[r²SCAN+U] Cu3TiO4 (C2/m): ρ_calc = 5.29 g/cm3, signed distance to the hull of all other phases (positive above) = 20 meV atom⁻¹
[r2SCAN] TlNi3ScHf3Te8 (Cm): shear modulus of elasticity = 14 GPa, Young's modulus of elasticity = 34 GPa